Calculated properties

HSE06 ΔSCF on r2SCAN geometries predicts that the S-Si pair (S(C)–Si(C)) in 4H-silicon carbide in #186 (4H polytype, charge +2, on the C site with 4 Si at 1.89 Å, atom: Si with 4 Si at 2.13 to 2.16 Å, part of the defect) (remark: such values missed their lab check; the frozen core may make Si's shifts 10 to 20% too large) has a Si 2p core-level binding energy shift relative to the average over Si sites in the perfect crystal of -2.19 eV. HSE06 ΔSCF predicts that a Si atom (bonded to 3 O at 1.62 to 1.65 Å and 1 Si at 2.41 Å; 1.3 Å from the defect's centre; 3.6 Å into the amorphous SiO2 from the interface) at an O vacancy (charge 0; 4.3 Å into the amorphous SiO2 from the interface) in a stack of GaN(1-100)–SiO₂ interface structure (remark: atoms' shifts narrowly missed their lab check; one small model of the interface; the frozen core made Si's shifts 12% too large in test molecules) has a Si 2p chemical shift relative to the same atom in the absence of the defect of -0.72 eV. r2SCAN ΔSCF on HSE06 geometries gives a Si atom (bonded to 2 O at 1.61 to 1.62 Å, 1 S at 2.11 Å and 1 Si at 2.33 Å; bonded to the added S; 1.3 Å into the amorphous SiO2 from the interface) at a Si dangling bond (backed by two O and one Si) with added SH (charge 0; 2.1 Å into the amorphous SiO2 from the interface) in a stack of SiO₂/Si(110) interface (remark: atoms' shifts narrowly missed their lab check; one small model of the interface; the frozen core made Si's shifts 12% too large in test molecules; includes this model's interface dipole) a Si 2p core-level binding-energy shift ΔE_B from the average peak position inside the pristine silicon of 2.31 eV. HSE06 ΔSCF predicts that a Si atom (bonded to 2 Si at 2.33 to 2.34 Å, 1 Al at 2.37 Å and 1 Ge at 2.44 Å; bonded to the added Al; 1.7 Å into the Si0.75Ge0.25 from the Si0.75Ge0.25/SiO2 interface at the channel's upper face) at a Si dangling bond (backed by one Ge, one O and one Si) with Al in place of the Si (charge 0; 0.7 Å into the Si0.75Ge0.25 from the Si0.75Ge0.25/SiO2 interface at the channel's upper face) in a stack of HfO₂/SiO₂ bilayer on (001)-oriented Si₀.₇₅Ge₀.₂₅ epitaxially strained to the Si lattice (remark: atoms' shifts narrowly missed their lab check; one small model of the interface; the alloy is an ordered stand-in; the frozen core made Si's shifts 12% too large in test molecules) has a ΔE_B(Si 2p) with respect to the mean E_B inside the Si₀.₇₅Ge₀.₂₅ without the defect of -0.42 eV. PBEsol ΔSCF on HSE06 geometries predicts that a Si atom (bonded to 4 O at 1.58 to 1.78 Å; 2.6 Å from the defect's centre; 4.9 Å into the amorphous SiO2 from the interface) at an O vacancy (charge +2; 3.0 Å into the amorphous SiO2 from the interface) in a stack of orthorhombic-phase (100) Hf₀.₅Zr₀.₅O₂ on top of a-SiO₂ (remark: atoms' shifts narrowly missed their lab check; one small model of the interface; the alloy is an ordered stand-in; the frozen core made Si's shifts 12% too large in test molecules) has a Si 2p chemical shift relative to the same atom in the absence of the defect of 1.99 eV, a Si 2p ΔBE, initial-state part (with defect minus without, same atom) of 2.05 eV and a final-state component of the Si 2p CLS vs. the same atom in the defect-free cell of -0.06 eV. PBEsol ΔSCF on r2SCAN geometries predicts that Sc replacing Hf in zircon-type hafnium silicate (charge -1, atom: Si with 4 O at 1.61 to 1.63 Å, 3.0 Å from the defect) (remark: such values missed their lab check; the frozen core may make Si's shifts 10 to 20% too large) has a Si 2p core-level shift relative to the perfect crystal of -0.48 eV. PBEsol ΔSCF on HSE06 geometries predicts that a Si atom (bonded to 1 H at 1.53 Å and 3 O at 1.58 to 1.60 Å; bonded to the added H; 3.4 Å into the amorphous SiO2 from the interface) at an O vacancy with added 2 H (charge +2; 1.1 Å into the amorphous SiO2 from the interface) in a stack of amorphous SiO2 on amorphous InGaZnO4 (model 2) (remark: atoms' shifts narrowly missed their lab check; one small model of the interface; the frozen core made Si's shifts 12% too large in test molecules) has a Si 2p BE shift (reference: mean peak position inside the amorphous SiO₂, defect absent) of 0.47 eV, a ΔE_init(Si 2p) relative to the mean binding energy inside defect-free a-SiO₂ of 0.89 eV and a total minus initial-state Si 2p BE shift, both measured from the mean line inside the amorphous SiO₂ with the defect absent of -0.42 eV. r2SCAN ΔSCF on HSE06 geometries predicts that an added Si atom (bonded to 1 O at 1.65 Å and 3 Si at 2.23 to 2.25 Å; 0.2 Å into the amorphous SiO2 from the interface) at Si on C's site (charge 0; 0.2 Å into the amorphous SiO2 from the interface) in a stack of SiO2 on 4H-SiC(1-100) (remark: atoms' shifts narrowly missed their lab check; one small model of the interface; the frozen core made Si's shifts 12% too large in test molecules; includes this model's interface dipole) has a Si 2p core-level shift relative to the mean binding energy inside defect-free 4H-SiC of -1.20 eV.